DFT results

| Compound | Case | Method | Remark | Energy of the transition state relative to the gas-phase reactant [eV] | Energy of the transition state less that on the clean surface, both relative to the gas [eV] |
|---|---|---|---|---|---|
| reaction Ir(C2H4)2(Cp)* → Ir(C2H4)2* + (Cp)* on Ir(211) precovered with 1.6 (Cp) per nm² | supercell area of 1.82 nm² | RPBE//rev-vdW-DF2 | the barrier may be too high, as the path starts above the reactants' lowest state; the saddle has no imaginary mode on a rigid slab | 0.71 | 3.04 |